Computed values

optB86b-vdW gives C6H22N2O6P2 (P21/c) (remark: doubtful: it includes the strain energy of another functional's geometry) a formation energy from the elements of -0.66 eV atom⁻¹. hybrid DFT (HSE06) predicts that Bi3AuO6 (P2/m) has a computed band gap of 2.34 eV. revPBE0 predicts that C7H10O5 (P1) (under 2 GPa pressure) has a computed band gap of 7.31 eV. GAM gives CaAuO2 (Cmmm) a θ_D^el of 308.1 K.